Simulation summary

the reaction Si3H8* → SiH3SiHSiH3* + H* on Mo/Si-terminated tetragonal MoSi2(110) was studied in rev-vdW-DF2 (remark: this method missed its lab check; an adsorbate has partly split; it probably has a faster way to split), where its activation barrier relative to the adsorbed reactant equals 0.26 eV.
the gas-phase dissociative ionization e⁻ + Co(vtms)(CO)2(NO) → Co(CO)2(NO) + SiMe3(vinyl)⁺ + 2 e⁻ (vtms: vinyltrimethylsilane) was studied in r2SCAN-D4//ωB97X-D3(BJ) (remark: not checked against measurements), where its thermochemical onset at 0 K equals 10.27 eV.
Within PBE0-D3(BJ)/SMD//B3LYP-D4, Si–N bond cleavage in the silicon nitride cluster model Si(NH$_{2}$)$_{2}$(OH)-N(SiH$_{3}$)$_{2}$ by two HF molecules in aqueous solution (microsolvated by 3 additional H2O, c(preassociated etchant) = 1 mol/L, associative path) (remark: this method missed its lab check; the change with temperature is unreliable; probably overstates the barrier, as another protonated group would leave first; ωB97M-V's Si-N barriers are far below those from measured etch rates) is found to have a log10(k$_{Eyring}$/s⁻¹) per bond at 80 °C with 1 mol/L pre-associated etchant of 2.3.
gaseous SiMe3Et (name: ethyltrimethylsilane) was studied in G0W0@ωB97X-D3(BJ)//ωB97X-D3(BJ), where its binding energy of the occupied level numbered 7 from the HOMO, degenerate sets counted once equals 14.3 eV, its binding energy of the occupied level numbered 8 from the HOMO, degenerate sets counted once equals 14.7 eV, its binding energy of the occupied level numbered 9 from the HOMO, degenerate sets counted once equals 15.2 eV and its binding energy of the occupied level numbered 10 from the HOMO, degenerate sets counted once equals 15.8 eV.
Within PBEsol, chemical (antisite) disorder in Ru$_{2}$Al$_{3}$ [I4/mmm] (degree of long-range order 0.50 on a scale from 0 (random) to 1 (ordered), ferromagnetic initial guess) (remark: a cell changed shape, which a film might not allow; relaxed without spin) is found to have a minimum interatomic distance r$_{min}$ for Ru-Ru pairs of 2.45 Å, a minimum Ru–Al nearest-neighbor distance of 2.37 Å and a minimum interatomic distance r$_{min}$ for Al-Al pairs of 2.51 Å.
Within PBEsol, P diffusion along the Cu(111)/Ta-terminated WC-type TaN(0001) coincidence interface (4:3 lattice match, 30° rotation, strains of -0.6% and -0.6% in TaN) (remark: the same calculation in r2SCAN missed its lab check; an idealized interface; may depend on the cell's width) is found to have a P interstitial(cy) migration barrier along [-101] of 1.20 eV and a P interstitial(cy) migration barrier along [1-21] of 1.20 eV.
Within r2SCAN ΔSCF on HSE06 geometries, a Ga atom (bonded to 3 N at 1.96 to 1.98 Å; 1.9 Å from the defect's centre; 5.8 Å into the Al0.25Ga0.75N from the interface at the metal face (0001) of Al0.25Ga0.75N) at an N vacancy (charge +1; 5.8 Å into the Al0.25Ga0.75N from the interface at the N face (000-1) of Al0.25Ga0.75N) in a stack of Si$_{3}$N$_{4}$/Al$_{0.25}$Ga$_{0.75}$N system (polar Al$_{0.25}$Ga$_{0.75}$N orientations) (remark: atoms' shifts narrowly missed their lab check; one small model of the interface) is found to have a Ga 2p binding energy minus its average over interior sites of the Al$_{0.25}$Ga$_{0.75}$N without the defect of 0.27 eV.
Within r2SCAN+rVV10, a shorted capacitor of tetragonal (P4mm) KNbO3 (001) between Ir-ended IrAl(001) electrodes (16 cation planes thick, ending in NbO2 below and KO above, CsCl-type IrAl strained to fit the film, abrupt single-domain model, polarized toward the top interface, reached by spontaneous reversal from the opposite polarity, planes counted from the interface that the polarization points away from) (remark: not checked against measurements; the electrode is strained by up to 6.1%) is found to have a LDOS at E$_{F}$ (cation plane 7) of 0.0012 per eV per cation, a LDOS at E$_{F}$ (cation plane 8) of 4.1e-05 per eV per cation, a LDOS at E$_{F}$ (cation plane 9) of 0.0033 per eV per cation, a LDOS at E$_{F}$ (cation plane 10) of 0.00013 per eV per cation, a LDOS at E$_{F}$ (cation plane 11) of 0.013 per eV per cation and a LDOS at E$_{F}$ (cation plane 12) of 0.00043 per eV per cation.
Zn$_{0.67}$Mg$_{0.33}$O in the NaCl (B1) structure with 4.17% lanthanum on the metal sites and compensating metal vacancies on 2.08% of them (fully relaxed, single Zn$_{29}$Mg$_{16}$La$_{2}$O$_{48}$ SQS) was studied in r2SCAN+rVV10 (remark: this method missed its lab check), where its E − E$_{wz}$ equals 36.4 meV per formula unit.
Off-center N_Si in niobium disilicide [P6$_{2}$22] was studied in RPBE (remark: not checked against measurements), where its defect formation energy relative to the lowest-energy N site at the Nb-rich limit where a native defect becomes spontaneous equals 0.00 eV, its defect formation energy relative to the lowest-energy N site at the Si-rich limit where a native defect becomes spontaneous equals 2.78 eV and its formation energy above that of the most favorable N site, for chemical potentials at the middle of their allowed range equals 0.96 eV.
The reaction Ge-H* + AlCl3 → Ge-AlCl2* + HCl (ligand exchange on a hydrogen-ended surface) on Ge(100)-(2×1) with H-Ge-Ge-H surface dimers (surface cell area 1.28 nm²) was studied in ωB97M-V//r2SCAN+rVV10 (remark: not checked against measurements; other bonds change too), where its reaction energy from separated reactants to separated products equals 0.75 eV, its pre-desorption reaction energy, from separated reactants to adsorbed products equals 0.30 eV and its energy needed to release the adsorbed product into the gas phase equals 0.46 eV.
Within ωB97M-V//ωB97X-D3(BJ), the gas-phase dissociation GaMe2(PH3)⁻ (in loosely held pieces) → GaMe(PH3)⁻ + CH3 (remark: not checked against measurements; a structure keeps a stray imaginary mode) is found to have a D(0 K) of 2.53 eV.
Within r2SCAN, an In atom (neighbours O at 2.09, 2.10, 2.12, 2.17, 2.21 and 2.22 Å; nearest metal Zn at 3.10 Å) in amorphous mixed oxide of indium, gallium and zinc in the atomic proportions 1:2:1 (no defects, quench #5) (remark: not checked against measurements; a learned potential made the glass) is found to have an In 1s XPS binding energy shift (initial-state approximation) referenced to the mean of all In sites in the defect-free film of -0.49 eV.
tetragonal (P42/nmc) HfO2 with Sr on 6.25% of the cation sites and Mo on 6.25% of the cation sites (stress-free, one quasi-random Hf28Sr2Mo2O64 cell) was studied in r2SCAN (remark: the same calculation in r2SCAN+rVV10 missed its lab check; the tetragonal cell is distorted, and is tetragonal only on average), where its mean strain-clamped static permittivity, electronic plus ionic equals 31.7, its smallest principal static relative permittivity, strain-clamped equals 23.6, its intermediate principal clamped static permittivity ε^S equals 32.1 and its largest principal static dielectric constant at fixed strain equals 39.3.
Within HSE06, a C dangling bond (backed by three Si, a C adatom over a second-layer C) with added F near the interface of nitrided SiO2 on the polar faces of 4H-SiC (interface 1, 4H-SiC(0001) (Si face) against nitrided a-SiO$_{2}$, site 0.4 Å into the SiO$_{2}$) (remark: one site in one model) is found to have a M$_{tot}$ (spin) for charge state +2 of 0.00 μ_B, a shortest interatomic distance from the F atom to a bonded neighbour, C, charge state +2 of 1.383 Å and an IAO-based partial atomic charge on F at total charge +2 of -0.28 e.
tetragonal (P4mm) PbZr$_{0.5}$Ti$_{0.5}$O$_{3}$(001) sandwiched between short-circuited Pd(001) electrodes (film of 17 cation planes with (Zr,Ti)O$_{2}$ termination, ordered alloy, fcc Pd strained to match the film, sharp interfaces with a single domain) was studied in PBEsol with a finer k-mesh on r2SCAN+rVV10 geometries (remark: the same calculation in HSE06 missed its lab check; sensitive to spin), where its electron barrier height for polarization directed away from the interface equals 1.47 eV, its electron Schottky barrier height with polarization pointing toward the interface equals 0.35 eV, its hole barrier height for polarization directed away from the interface equals 0.93 eV and its E$_{F}$ − E$_{V}$ at the interface that the polarisation points towards equals 2.06 eV.
Within LDA, an Al$_{2}$Te$_{3}$ monolayer (α-In$_{2}$Se$_{3}$ prototype) (initialized polar with the tetrahedrally coordinated metal underneath the octahedrally coordinated one, then relaxed) (remark: not checked against measurements) is found to have a valence band edge E$_{v}$ relative to the vacuum above the top surface of -5.698 eV and a vacuum-aligned CBM (top-side vacuum reference) of -4.897 eV.
Within r2SCAN+rVV10, the etch step (*Si)2(*SiCl)SiCl + Cl(g) → Si-Cl-Si, with the radical bridging the two atoms whose bond has parted (Cl• breaking the Si-Si dimer bond; doped with As; As in place of a subsurface Si, two bonds from the site) on Si(100)(2×1) with two Cl atoms per dimer (one on each Si) (1.18 nm² supercell) (remark: for very heavy doping, and the dopant's effect is uncertain by about 0.1 eV) is found to have a Δμ$_{⊥}$ per cell (outward positive, post-step minus pre-step surface, any gas product gone) of 0.23 e Å.
An O atom (neighbours Ga at 1.83 Å (which has 4 O), Zn at 1.96 Å (4 O), Zn at 2.10 Å (5 O), Zn at 2.19 Å (3 O); 2.8 Å from the defect) at interstitial H (charge -1; as H on metal; nearest metals Zn at 1.6 Å, Zn at 1.6 Å, Ga at 2.7 Å, Ga at 3.0 Å and Ga at 3.4 Å) in a-GaZnO (Ga:Zn = 1:1) was studied in HSE06 ΔSCF on r2SCAN geometries (remark: not checked against measurements; a learned potential made the glass; usually not the lowest form at this charge; includes a lasting rearrangement of the glass; without the cell's charged background, about 0.2 eV higher per unit of positive charge), where its oxygen 1s core-level binding energy minus its mean value in the film without defects equals 0.22 eV.
PtSSe on SnS$_{2}$ with the S plane at the interface (S-Pt-Se upward), midway between AbC AbC and AbC BcA stacking (anion positions in capital letters, lowest plane first, strained to remove the lattice mismatch) was studied in HSE06-D3(BJ) on r2SCAN+rVV10 geometries (remark: not checked against measurements; sensitive to the layer spacing, which this method didn't relax), where its stacking energy relative to AbC AbC equals 38.79 meV per unit cell.
Within LDA, a parallel bilayer of GaSe-type AlSe on GaSe in AbbA CaaC stacking (anion positions in capital letters, lowest plane first, strained to remove the lattice mismatch) (remark: not checked against measurements) is found to have a total energy minus that of the AbbA BccB stacking sequence of -0.94 meV per unit cell, an interlayer separation measured between the facing planes of atoms of 3.136 Å, an electrostatic potential offset between vacuum plateaus (top minus bottom) of 60.5 mV, an interlayer C-mode frequency (rigid-layer approximation) of 14.8 cm^-1 and an ω$_{LBM}$ (rigid layers) of 26.9 cm^-1.
Within harmonic transition-state theory on optB88-vdW//rev-vdW-DF2, the Langmuir–Hinshelwood step cyclo[CCH(O)CH$_{2}$CH$_{2}$CCHCHCH$_{2}$](a) + O(a) → cyclo[CCH(O)CH$_{2}$CH$_{2}$CCHCHCH](a) + OH(a) over Rh(100) (remark: the same calculation in rev-vdW-DF2 missed its lab check on barriers) is found to have a log10 of the forward rate constant in s⁻¹ at 200 °C, per site at unit coverages of 2.0, a log10 of the forward rate constant in s⁻¹ at 300 °C, per site at unit coverages of 3.9, a log10 of the forward rate constant in s⁻¹ at 400 °C, per site at unit coverages of 5.3 and a log10 k$_{b}$ (s⁻¹ per site, unit coverages) at 300 °C of 1.1.
Within r2SCAN+rVV10, Mg:Hf$_{0.5}$Zr$_{0.5}$O$_{2}$ in the antipolar Pbca phase, 6.25 cation% Mg, with compensating V_O on 3.12% of O sites (+2% biaxial strain relative to the polar phase's (001) plane, lowest-energy orientation for this phase, one Hf$_{15}$Zr$_{15}$Mg$_{2}$O$_{62}$ SQS cell) (remark: not checked against measurements) is found to have a shortest axis of the pseudocubic unit cell of 4.943 Å, a b$_{pc}$ (a$_{pc}$ ≤ b$_{pc}$ ≤ c$_{pc}$) of 5.146 Å and a largest pseudocubic lattice parameter of 5.324 Å.
A Zn atom (bonded to 4 O; 3.10 Å from the defect) at an O vacancy with two H 2.7 and 4.2 Å away (charge +2; as one H on metal and a hydroxyl; the missing O was bonded to 3 Ga; the metals nearest to the vacant site are Ga at 2.0 Å, Ga at 2.1 Å, Ga at 2.4 Å, Ga at 2.8 Å and Ga at 3.4 Å) in amorphous Ga-Zn oxide (Ga:Zn = 5:1) was studied in r2SCAN (remark: not checked against measurements; a learned potential made the glass; without the cell's charged background, about 0.2 eV higher per unit of positive charge; with the core hole its sign may differ), where its Zn 1s XPS binding energy shift (initial-state approximation) referenced to the mean of all Zn sites in the defect-free film equals -0.07 eV and its Zn 1s binding energy shift in the initial-state approximation, relative to the same atom without the defect equals -0.22 eV.